DFT results

Within hybrid DFT (HSE06), an N vacancy near the interface of Si3N4 on the polar faces of GaN (5.1 Å into the amorphous Si3N4 from interface 1, the Ga face, (0001), of GaN against Si3N4, at a site bonded to 3 Si) (remark: one site in one model; shallow levels aren't counted; includes a wider rearrangement of the stack) is found to have a stable charge with the Fermi level at the VBM of GaN of 1 e and a stable charge with the Fermi level at the CBM of GaN of -1 e.